formula & space group & case & theory & result \\
\hline
Pb2SSe & - & sheet, +0.5% biaxial strain in its plane & DFT (PBEsol) & ΔE vs. the undeformed cell 0.413 meV atom⁻¹; mean in-plane stress (σ$_{xx}$ + σ$_{yy}$)/2 (negative in compression) 0.332 N/m \\
Ni4Si3Ge & Pm & -3.6% biaxial strain in the (010) plane & MACE-MPA-0 (machine-learned potential) & ΔE vs. the undeformed cell 12.00 meV atom⁻¹; mean in-plane stress σ$_∥$ (positive = tensile) -4.254 GPa \\
MgZnSSe & P3m1 & +1.6% uniaxial strain along [0001] & vdW-DF-C09 & ΔE vs. the undeformed cell 1.522 meV atom⁻¹; σ (uniaxial, tension positive) 1.364 GPa \\
CdBrI & - & sheet, +1.6% biaxial strain in its plane & DFT (r2SCAN) & ΔE vs. the undeformed cell 2.917 meV atom⁻¹; mean in-plane stress (σ$_{xx}$ + σ$_{yy}$)/2 (negative in compression) 0.580 N/m \\
tetragonal MgZnO$_2$ & P4/mmm & (001) biaxial strain, ε$_∥$ = +3%, ε$_⊥$ = 0 & DFT (PBEsol) & ΔE vs. the undeformed cell 18.43 meV atom⁻¹; mean in-plane stress σ$_∥$ (positive = tensile) 9.806 GPa \\
Sn$_3$Se$_4$S$_2$ & - & 2D sheet, uniaxial strain ε$_{yy}$ = -2%, y in-plane and ⊥ shortest lattice vector & PET-OMat-S (machine-learned potential) & ΔE vs. the undeformed cell 2.919 meV atom⁻¹; uniaxial stress (tension positive) -1.163 N/m \\
monoclinic Bi$_3$SbSeTe$_5$ & Cm & (100) biaxial strain, ε$_∥$ = +2%, ε$_⊥$ = 0 & PBE+D3 & ΔE vs. the undeformed cell 7.710 meV atom⁻¹; mean in-plane stress σ$_∥$ (positive = tensile) 1.759 GPa \\
trigonal Ga$_6$P$_5$As & P3m1 & +4.5% [0001]/[1$\bar{1}$00] shear strain & GFN1-xTB (tight binding) & ΔE vs. the undeformed cell 4.411 meV atom⁻¹; stress in shear 1.383 GPa \\
trigonal HfZrS$_4$ & P$\bar{3}$m1 & (0001) plane strained biaxially by +4.5% & DFT (LDA) & ΔE vs. the undeformed cell 40.96 meV atom⁻¹; mean in-plane stress σ$_∥$ (positive = tensile) 6.585 GPa \\
monoclinic PdNiGe$_2$ & P2$_1$/m & (001) plane strained biaxially by +1.5% & SevenNet-l3i5 (machine-learned potential) & ΔE vs. the undeformed cell 1.395 meV atom⁻¹; mean in-plane stress σ$_∥$ (positive = tensile) 0.948 GPa \\
rock-salt ZnO & Fm-3m & -1% biaxial strain in the (001) plane & rigid-ion Morse (force field) & ΔE vs. the undeformed cell 2.122 meV atom⁻¹; mean in-plane stress σ$_∥$ (positive = tensile) -3.862 GPa \\
orthorhombic Zr$_3$WRu$_2$Si$_3$ & Amm2 & (001) biaxial strain, ε$_∥$ = +3%, ε$_⊥$ = 0 & PET-OMAD-S (machine-learned potential) & ΔE vs. the undeformed cell 34.85 meV atom⁻¹; mean in-plane stress σ$_∥$ (positive = tensile) 11.02 GPa \\